HSE06 hybrid DFT predicts that the (001) surface of LiYS2 (I41/amd) (11.0 Å film) has a surface energy of 0.5 J/m².
SOGGA gives the (010) surface of ordered Cs₀.₄Li₀.₆Br (C2/m) (4.3 Å thick layer) a calculated band gap of 4.6 eV.
r²SCAN+rVV10 gives Sn_Fe in naquite (iron monosilicide) (substitution level 1/16) (remark: doubtful: the cell isn't fully relaxed) a substitution energy of 3.7 eV.
optB88-vdW gives the (010) surface of Sc2In2GaN5 (Immm) (9.1 Å film) an ionization potential of 4.5 eV.
HSE06 hybrid DFT predicts that Ga₂SeSTe (Cc) has a formation energy of -0.7 eV per atom.
MEAM (force field) predicts that the (112̄0) surface of CuCo (R3̄m) (5.0 Å thick layer) has a surface energy of 1.7 J/m².
r2SCAN meta-GGA gives neutral V_S (site 4 of 5) in Cd₃Pb₃S₅Se (P1) (24-atom supercell, elemental reference states) a formation energy of 2.5 eV.
r2SCAN meta-GGA gives Ge_Si in ordered ZrSiTe₀.₅Se₀.₅ (P4mm) (substitution level 1/8) a density of states within about 0.4 eV of the Fermi level of 0.171 states/eV per atom.
DFT (PBEsol) gives Ta_V in V₃Te (Pm3̄n) (substitution level 1/24) a density of states within about 0.4 eV of the Fermi level of 0.643 states/eV per atom.
DFT (PBEsol) gives neutral Rh_Co in CoRhTi₄ (P4/mmm) (24-atom host supercell) a mean outward shift of the defect site's first shell of neighbours of 0.037 Å and a largest shift of a host atom of 0.037 Å.
r²SCAN+rVV10 gives Ge_Ga in Al₂GaBN₄ (I4̄) (substitution level 1/5) (remark: doubtful: the moment doesn't fit the electron count, so bands are partly filled on this k-mesh) a net spin moment of the cell of 0.629 μB and a largest spin moment on one atom of 0.008 μB.
DFT (PBEsol) gives the (001) surface of orthorhombic perovskite calcium titanate (8.0 Å thick layer) an ionization potential of 6.1 eV.